Calculated properties

Task: estimate the ωB97M-V/SMD//B3LYP-D4 with no outer waters result for [Fe(NH3)4(H2O)2]²⁺ dissolved in water (octahedral, S = 2) (remark: a species may have a lower form).
Answer: IAO-derived charge on the iron atom 1.39 e, mean IAO charge per ammine ligand 0.12 e, mean IAO partial charge on the H₂O ligands 0.07 e, net atomic charge of the most positive H from IAO population analysis 0.427 e and spin density condensed to the iron atom 3.78

Q: What does ωB97M-V/SMD//B3LYP-D4 with no outer waters give for [Fe(NH3)(H2O)5]²⁺ dissolved in water (octahedral, S = 2)?
A: The IAO-derived charge on the iron atom is 1.43 e, the intrinsic atomic orbital charge on the ammonia ligand is 0.14 e, the mean IAO partial charge on the H₂O ligands is 0.09 e, the net atomic charge of the most positive H from IAO population analysis is 0.434 e and the spin density condensed to the iron atom is 3.79.

Task: estimate the ωB97M-V/SMD//B3LYP-D4 with no outer waters result for [FeCl(H2O)5]²⁺ dissolved in water (sextet state, octahedral geometry).
Answer: IAO-derived charge on the iron atom 1.89 e, partial charge of the coordinated chlorine atom in the intrinsic atomic orbital basis -0.58 e, mean IAO partial charge on the H₂O ligands 0.14 e, net atomic charge of the most positive H from IAO population analysis 0.453 e and spin density condensed to the iron atom 4.32

Q: What does ωB97M-V/SMD//B3LYP-D4 with no outer waters give for [Fe(C7H6N2)(OH)(H2O)4]²⁺ dissolved in water (octahedral, sextet, ligand bound by 1 ring N, protonated at ring N; ligand, in any protonation state: benzimidazole)?
A: The IAO-derived charge on the iron atom is 1.89 e, the intrinsic atomic orbital charge on the benzimidazole ligand is 0.20 e, the mean IAO partial charge on the H₂O ligands is 0.12 e, the IAO partial charge of the OH ligand is -0.55 e, the net atomic charge of the most positive H from IAO population analysis is 0.444 e and the spin density condensed to the iron atom is 4.30.

Q: What does ωB97M-V/SMD//B3LYP-D4 with no outer waters give for [Fe(H3SiO4)2(H2O)4]⁺ dissolved in water (octahedral, sextet, ligand bound by 2 O, protonated at O ×6; ligand, in any protonation state: silicate)?
A: The IAO-derived charge on the iron atom is 1.92 e, the average H3SiO4 ligand charge (IAO) is -0.61 e, the mean IAO partial charge on the H₂O ligands is 0.08 e, the net atomic charge of the most positive H from IAO population analysis is 0.442 e and the spin density condensed to the iron atom is 4.31.

Task: estimate the ωB97M-V/SMD//B3LYP-D4 with no outer waters result for the aqueous species Fe(C3H4N2)2(H2O)4³⁺ (octahedral, sextet, ligand bound by 2 ring N, protonated at ring N ×2; ligand, in any protonation state: imidazole).
Answer: IAO-derived charge on the iron atom 1.96 e, mean intrinsic atomic orbital charge per imidazole ligand 0.24 e, mean IAO partial charge on the H₂O ligands 0.14 e, net atomic charge of the most positive H from IAO population analysis 0.455 e and spin density condensed to the iron atom 4.38

Task: estimate the ωB97M-V/SMD//B3LYP-D4 with no outer waters result for [Fe(NH3)2(H2O)4]²⁺ dissolved in water (octahedral, S = 2).
Answer: IAO-derived charge on the iron atom 1.42 e, mean IAO charge per ammine ligand 0.13 e, mean IAO partial charge on the H₂O ligands 0.08 e, net atomic charge of the most positive H from IAO population analysis 0.432 e and spin density condensed to the iron atom 3.79

Task: estimate the ωB97M-V/SMD//B3LYP-D4 with no outer waters result for the aqueous species Fe(C6H5N3)(H2O)5³⁺ (octahedral, sextet, ligand bound by 1 ring N, protonated at ring N; ligand, in any protonation state: benzotriazole).
Answer: IAO-derived charge on the iron atom 2.00 e, intrinsic atomic orbital charge on the benzotriazole ligand 0.22 e, mean IAO partial charge on the H₂O ligands 0.16 e, net atomic charge of the most positive H from IAO population analysis 0.460 e and spin density condensed to the iron atom 4.40